{"formula": "barite-type KBF4", "case": "(001) facet, 10.5 Å thick film", "xc": "LDA", "ionisation energy [eV]": 9.0}
{"formula": "CaMgSi2P4", "sg": "No. 82", "case": "(100) facet, 15.8 Å thick film", "xc": "r2SCAN", "ionisation energy [eV]": 5.5}
{"formula": "Ag2InGaSe2Te2", "sg": "C2", "case": "(100) surface, 15.6 Å film", "xc": "r2SCAN", "ionisation energy [eV]": 5.5}
{"formula": "MgZn2S2Te", "sg": "No. 44", "case": "(100) facet, 4.0 Å thick film", "xc": "r2SCAN+D4", "ionisation energy [eV]": 5.6}
{"formula": "Li2O", "sg": "No. 62", "case": "(001) facet, 14.6 Å thick film", "xc": "rev-vdW-DF2", "ionisation energy [eV]": 4.1}
{"formula": "LaAuSn", "sg": "No. 216", "case": "(110) facet, 4.9 Å thick film", "xc": "r2SCAN", "ionisation energy [eV]": 3.3}
{"formula": "WMoSeTe3", "sg": "Pmn21", "case": "sheet, 1 layer", "xc": "HSE06", "remark": "doubtful", "ionisation energy [eV]": 5.4}
{"formula": "InTe", "sg": "R-3m", "case": "sheet, 2 layers", "xc": "optB86b-vdW", "ionisation energy [eV]": 5.2}
{"formula": "HfS2Br2", "case": "ultrathin sheet", "xc": "sX-LDA", "ionisation energy [eV]": 6.8}
{"formula": "HgGaTeI", "case": "Zn at the Ga position (Zn_Ga) in a sheet, 1-in-9 replacement", "xc": "HISS", "remark": "doubtful", "ionisation energy [eV]": 6.0}
{"formula": "BZrN2Cl", "sg": "No. 119", "case": "(100) facet, 7.8 Å thick film", "xc": "LDA", "ionisation energy [eV]": 6.7}
{"formula": "Ba2Si", "sg": "No. 62", "case": "(010) facet, 13.2 Å thick film", "xc": "PBEsol", "ionisation energy [eV]": 2.3}
{"formula": "ordered AgTe0.5S0.5", "sg": "No. 36", "case": "(110) facet, 4.1 Å thick film", "xc": "r2SCAN", "ionisation energy [eV]": 5.5}
{"formula": "CaMgSb2", "sg": "No. 59", "case": "(100) facet, 8.7 Å thick film", "xc": "PBEsol", "ionisation energy [eV]": 3.8}
{"formula": "Pb7S5Se2", "sg": "No. 2", "case": "(010) facet, 8.5 Å thick film", "xc": "SG4", "ionisation energy [eV]": 4.3}
{"formula": "Cs2RuCl6", "sg": "No. 225", "case": "(110) facet, 10.7 Å thick film", "xc": "r2SCAN+D3(BJ)", "ionisation energy [eV]": 5.9}
{"formula": "KZn4P3", "sg": "R-3m", "case": "(11-20) surface, 8.0 Å film", "xc": "HSE06", "ionisation energy [eV]": 4.7}
{"formula": "Rb2NiSb2", "case": "thin film exposing the (100) face, ca. 7 Å thick, in the ordered crystal's own setting, outermost Sb sites occupied by P", "xc": "HLE16", "ionisation energy [eV]": 2.3}
{"formula": "CsSnSb", "sg": "P63mc", "case": "(11-20) surface, 9.0 Å film", "xc": "r2SCAN", "ionisation energy [eV]": 3.5}
{"formula": "Cd4HgS3Se2", "sg": "Imm2", "case": "(100) surface, 8.4 Å film", "xc": "r2SCAN", "ionisation energy [eV]": 6.1}
{"formula": "Tl2ZnF4", "sg": "No. 139", "case": "(100) facet, 8.2 Å thick film", "xc": "r2SCAN", "ionisation energy [eV]": 6.6}
{"formula": "MoSSe", "case": "Sb at the Se position (Sb_Se) in a sheet, 1-in-12 replacement", "xc": "HISS", "remark": "doubtful", "ionisation energy [eV]": 6.0}
{"formula": "HfTeSe4", "case": "ultrathin sheet", "xc": "PBEsol", "ionisation energy [eV]": 5.6}
{"formula": "alpha-cristobalite SiO2", "sg": "No. 92", "case": "(001) facet, 7.0 Å thick film", "xc": "r2SCAN+rVV10", "ionisation energy [eV]": 8.4, "measured": "SiO2 (amorphous): ionisation energy 9.4 eV"}